First-principles data

| formula | system | method | remark | ΔE$_{B}$(In 3d) with respect to the pristine-film In average [eV] |
|---|---|---|---|---|
| non-crystalline InGaZnO$_{4}$ formed by cooling at 270 kelvin per picosecond | In atom (with a share of the trapped electrons; neighbours O at 2.20, 2.23 and 2.25 Å; nearest metal Zn at 2.69 Å; 4.03 Å from the defect) at interstitial H (charge -1; as a hydroxyl; nearest metals Zn at 2.5 Å, Ga at 2.8 Å, In at 2.9 Å, Zn at 3.0 Å and Ga at 3.1 Å) | r2SCAN ΔSCF | not checked against measurements; a learned potential made the glass; metals trap two of the electrons, and in HSE06 such forms are almost never as stable as charge +1; includes a lasting rearrangement of the glass; without the cell's charged background, about 0.2 eV higher per unit of positive charge | -0.23 |